Computed values

1. gaseous YCl3(OH2)⁺, doublet, cation of: aquatrichloroyttrium: ωB97X-D3(BJ) maximum Cl-Y-O angle 120 deg